Calculated properties

Task: estimate the MS-PBEl result for TiCrB4 [#191].
Answer: D(E) averaged from about 0.4 eV below to about 0.4 eV above E_F 0.407 states/eV per atom

Q: What does DFT (r2SCAN) give for uranium borocarbide [#63] (+0.8% equibiaxial strain in (001))?
A: The lowest ω_opt(Γ) (< 0 if imaginary) is 127.3 cm-1.

Task: estimate the hybrid DFT (HSE06) result for MoWCo3 [#9].
Answer: calculated band gap 0.00 eV

Q: What does DFT (r2SCAN) give for Zr2Ti4GeAs2 [Amm2] (+2% biaxial strain in the (001) plane)?
A: The longest Ge bond length in the first coordination shell is 3.020 Å and the lattice strain Δd/d_0 of the (001) planes is -1.598 %.

Q: What does hybrid DFT (HSE06) give for Pb3Sn2S2Te3 [R3m]?
A: The a is 4.402 Å, the lattice constant c is 54.32 Å, the density ρ is 7.138 g/cm3 and the mean nearest-neighbour distance is 3.034 Å.

Q: What does DFT (r2SCAN) give for Ca2MgSi2S7 [#113]?
A: The hole effective mass (harmonic mean over directions) is 2.912 m0 and the median ħω of optical transitions is 7.158 eV.

Task: estimate the DFT (r2SCAN) result for cementite-type Cr3C.
Answer: θ_D from elastic constants 723.8 K

Q: What does DFT (r2SCAN) give for NaBaCdSb [#216] (remark: doubtful)?
A: The hole effective mass (harmonic mean over directions) is 0.439 m0.